DFT results

Q: What does ωB97M-V//ωB97X-D3(BJ) give for the gas-phase Cl-loss channel [AlCl(NH2)]⁺ → [Al(NH2)]⁺ + Cl (remark: not checked against measurements)?
A: The fragmentation energy at 0 K is 4.49 eV.

Q: What does LC-ωPBE-D3(BJ)/SMD//B3LYP-D4 give for rupture of the silicon–carbon bond of the low-k organosilicate model compound Si(OH)3-CH3 by HF in an aqueous medium (3 further explicit waters, etchant at 1 mol/L, a second alternative to the lowest path found, dissociative path) (remark: this method missed its lab check; rough, as a constrained structure stands in for a saddle)?
A: The Gibbs energy of activation at 25 °C taken as the largest increase from the reactants or any preceding minimum is 183.2 kJ/mol.

Q: What does ωB97M-V//ωB97X-D3(BJ) give for the gas-phase electron-impact dissociative ionization e + GeH2Br2 → GeH2Br⁺ + Br + 2e (remark: not checked against measurements)?
A: The 0 K thermochemical threshold energy is 11.18 eV.

Task: estimate the dielectric-dependent r2SCAN hybrid on r2SCAN geometries result for Pb on Si's site at the Frank partial of interstitial type in Si (Fd-3m) (Burgers vector 1/3⟨111⟩, line along ⟨110⟩, fault plane (111), core structure: 5/7 ring, with every atom fourfold, one defect per 15.4 Å of line) (remark: the same calculation in r2SCAN missed its lab check).
Answer: binding energy to the dislocation in charge state 0 (positive = attractive) 0.87 eV

Q: What does PBEsol give for In at the coincidence interface of Cu(111) with Si-terminated 3C-SiC(111) (one solute atom per 0.72 nm², matched at 13:9 surface cells, rotated by 13.9°, SiC strained by -1.4% and -1.4%) (remark: the same calculation in r2SCAN missed its lab check; an idealized interface, with no sites tried inside the SiC; the conductor would break within itself first; includes a transfer of charge that parted faces wouldn't have)?
A: The change in Griffith work of interfacial separation per solute atom (Rice-Wang, negative if embrittling), solute on the SiC fracture surface is -1.85 eV.

Q: What does r2SCAN+rVV10 with HSE06 band edges give for interstitial Na in γ-InSe (R3m) (in the growth that favours it most, with chemical potentials relative to the elements of -1.44 eV for Na) (remark: a lower state may be missing; not checked against measurements)?
A: The formation energy at the VBM for charge state +1 is -0.53 eV and the formation energy ΔEf with the Fermi level at the center of the bandgap is 0.05 eV.

Q: What does PBEsol give for N on C's site in C (Fd-3m) (charge +1)?
A: The radial distance R of the 4 nearest C atoms from N is 1.55 angstrom and the force constant k of the N–C stretch (4 nearest C atoms) is 6.3 eV/Å².

Task: estimate the r2SCAN+rVV10 result for a surface Ru atom (bonded to 9 Ru, and to Cl of the adsorbate; level with the adsorbate-free surface's top heavy atom; one of 3 alike) beside the adsorbed product of the step MoO2Cl2 → MoO2Cl* + Cl* on adsorbate-free Ru (0001) facet (surface coverage 0.99 nm⁻²) (remark: the product may have lower forms).
Answer: smallest bond length d(Ru–Ru) 2.56 angstrom, largest bond length d(Ru–Ru) 2.74 angstrom and bond length between surface Ru and adsorbate Cl 2.48 angstrom

Q: What does r²SCAN give for Si_i diffusion in Ti2AlC (P63/mmc, #194) (remark: not checked against measurements)?
A: The activation energy for migration within the (001) plane is 0.30 eV, the Em (3D), upper bound is 6.47 eV and the transition-state solution energy of Si, highest saddle, vs. elemental bulk Si is 0.45 eV.

Task: estimate the PBE0-D3(BJ) on r2SCAN+rVV10 geometries result for the reaction Si-N + HF → Si-F + H-N of one molecule with one Si-N bond in a-SiBCN (8 at.% H, Si28B24N54C8H10 supercell) (at one 1.83 Å bond picked for a low product, with the attacked Si bonded to 3 N and 1 C, and the leaving N to 1 B and 2 Si at angles of 97° and 127° to the bond) (remark: barely checked against measurements; the glass is a bond-switching model; this glass's gap and easiest reactions may be those of defects; probably about 0.2 eV too low, to judge by coupled cluster on molecules).
Answer: transition state energy ETS (referenced to the free gas and pristine glass) 0.20 eV and barrier height from the molecule's lowest-energy configuration adjacent to the bond 0.45 eV

Task: estimate the RPBE//r2SCAN+rVV10 result for the ligand transfer F* + GaCl3 → Cl* + GaFCl2, which hands Cl to a top Hf atom (originally bonded to 5 F and 3 O) on fluorinated monoclinic HfO2(-111), with 18.3 F per nm² (1.31 nm² cell) (remark: not checked against measurements; the starting site has a lower form; the surface is metastable, as it has a lower form).
Answer: reactant adsorption energy before reaction (negative means binding) 0.41 eV

Q: What does LAK ΔSCF on r2SCAN geometries give for an In atom (with a share of the trapped electrons; neighbours O at 2.10, 2.36, 2.55 and 2.60 Å; nearest metal In at 3.32 Å; 1.81 Å from the defect) at an O vacancy (charge 0; the missing O was bonded to 3 In; nearest metals In at 1.8 Å, In at 2.3 Å, In at 2.3 Å, Ga at 3.6 Å and Zn at 3.6 Å) in low-density amorphous structure of InGaZnO4 at 5.53 grams per cubic centimetre (remark: not checked against measurements; a learned potential made the glass)?
A: The XPS chemical shift ΔEb of the In 3d level relative to its mean in the defect-free film is -0.62 eV.